Computed values

the reaction Al(acac)* → Al* + acac* on Al/Ir-terminated IrAl(110), acac: acetylacetonate / r2SCAN+rVV10//rev-vdW-DF2 (remark: this method puts whole depositions too far uphill) / energy of reaction with all species adsorbed separately: 1.50 eV
conversion of the ring species cyclo[C(CH3)CH2CH2CH2CH]* to cyclo[C(CH3)CH2CH2CHCH]* with release of H* onto Ru(0001) / rev-vdW-DF2 (remark: not checked against measurements) / energy of reaction with all species adsorbed separately: -0.43 eV
NH2NH(a) → NHNH(a) + H(a) on the Rh(111) facet / optB88-vdW//rev-vdW-DF2 (remark: not checked against measurements) / energy of reaction with all species adsorbed separately: 0.30 eV
amorphous Si3N4, surface groups: 4.3 NH2/nm² + 4.3 NH/nm², reaction N-H* + MoO2Cl2 → N-MoO2Cl* + HCl at a full inhibitor layer of butyltrihydroxysilane (bound by Si(nBu)(OH)3 + NH2* → SiC4H11O3* + NH3; 3.4 per nm²), less one molecule per cell,, 1.16 nm² supercell / r2SCAN+rVV10 (remark: not checked against measurements; its edge-sharing tetrahedra may be unusually reactive; one patch of a glass that a learned potential made; the reference layer relaxed to a lower form; the separated products may be too high; the slab has a lower form) / ΔE_rxn (separated reactants → separated products): 0.00 eV
amorphous-phase TiO2, reaction Ti-O + H2 → Ti-H + H-O of one molecule with one Ti-O bond, one bond selected for low E_TS, r = 1.87 Å, CN(attacked Ti) = 5 O, CN(leaving O) = 3 Ti, θ(Ti–O–Ti) = 101° and 124° relative to the bond / r2SCAN+rVV10 (remark: this method missed its lab check on reaction energies; a learned potential made the glass; other bonds change too; the search is unsure in glasses with a metal; reducing the cations instead may be far more favourable; the attacked bond doesn't fully break) / ΔE_r with respect to the isolated gas molecule and the empty glass host (exothermic if < 0): 0.76 eV
a-HfO2 slab with 6.7 surface OH per nm², reaction O-H* + Ru(EtCp)2 → O-Ru(EtCp)* + EtCpH (Ru(EtCp)2 = bis(ethylcyclopentadienyl)ruthenium) at a full inhibitor layer of acetic acid (bound by AcOH + OH* → C2H3O2* + H2O; 6.7 per nm²), less one molecule per cell,, 1.19 nm² supercell / r2SCAN+rVV10 (remark: not checked against measurements; a surface atom is drawn up, over an unknown barrier; one patch of a glass that a learned potential made; other bonds change too) / reaction energy before product desorption, relative to the separated reactants: 1.28 eV / ΔE_rxn (separated reactants → separated products): 2.48 eV
Al(CH3)3Cl_ads + MoO2Cl_ads → Al(CH3)2Cl_ads + MoO2(CH3)Cl_ads over Mo(110) / r2SCAN+rVV10//rev-vdW-DF2 (remark: this method puts whole depositions too far uphill; a pose with a barely broken bond is lower) / energy of reaction with all species adsorbed separately: -1.06 eV
CH3C(N)NC(CH2)CH2O + O → CH3C(N)NC(CH2)CHO + OH reaction with all species adsorbed on Cu(111) / rev-vdW-DF2 (remark: not checked against measurements) / energy of reaction with all species adsorbed separately: -0.18 eV
Si0.5Ge0.5(100)-(2×1) with one H per dimer atom, etch step H(g) → H (on its neighbour Si), with the surface's Ge-Si parted (the first reaction of H• near the Ge-Si back bond of (*Si)2(*SiH)GeH), at a site where one Si atom starts bonded to Si at 2.35, Ge at 2.38, Ge at 2.40, Ge at 2.41 Å, 1.22 nm² cell / HSE06-D3(BJ)//r2SCAN+rVV10 (remark: not checked against measurements; one random arrangement of the alloy) / ΔE from the separated reactants to the product: -1.07 eV
hydroxylated m-ZrO2(-111) surface (4.5 bridging OH/nm²), reaction C4H9O2* + H2O → C4H10O2 + OH* at a full inhibitor layer of butanal (bound by butanal + H* → C4H9O*; 3.0 per nm²), 1.33 nm² supercell / HSE06-D3(BJ)//r2SCAN+rVV10 (remark: r2SCAN+rVV10 missed its lab check on layers' densities and losses) / reaction energy before product desorption, relative to the separated reactants: -0.13 eV / ΔE_rxn (separated reactants → separated products): 1.41 eV / ΔE_rxn (separated reactants → separated products, surface annealed): 1.24 eV / reaction energy for desorption of the gaseous product: 1.54 eV
the reaction RuH(PF3)2* → Ru(PF3)2* + H* on Ru/Si-terminated CsCl-type RuSi(110) / rev-vdW-DF2 (remark: this method puts whole depositions too far uphill) / energy of reaction with all species adsorbed separately: 0.27 eV
hydroxylated α-cristobalite SiO2(101) (single silanols, 4.9 OH/nm²), reaction O-GaMe2* + O → O-GaMe(CH2)* + OH (hydrogen abstraction by a radical; following O-H* + GaMe3 → O-GaMe2* + CH4; the grafted Ga is bonded to one O and one OH of the surface), 1.63 nm² supercell / HSE06-D3(BJ)//r2SCAN+rVV10 (remark: not checked against measurements) / ΔE_rxn (separated reactants → separated products): -0.04 eV / relative energy of the adsorbed product state before desorption (separated reactants = 0): -0.32 eV / ΔE for desorption of the volatile product: 0.28 eV